DFT results

We ran AM05 on TaHfSi2O7 in C2 and found that its volume is 11.7 Å³ per atom.
When ZnCuPb2O4 in P4/mmm is calculated with DFT-PBEsol, the calculated band gap is 0.00 eV.